Task: estimate the DD-RSH-CAM result for a Ru interstitial in cubic zinc sulfide (remark: a lower state may be missing; this method missed its lab check on levels).
Answer: full width at half maximum of the emission band at 300 K for electron capture at charge +2 0.45 eV